Computed values

Q: What does PBEsol give for Hf3O8Sn (space group Immm) (in the SnGe3O8 lattice)?
A: The computed smallest direct gap is 3.639 eV.

Q: What does PBE give for La2YAl3O9 (space group P4/mmm) (+0.75% biaxial strain in the (001) plane)?
A: The computed smallest direct gap is 3.443 eV.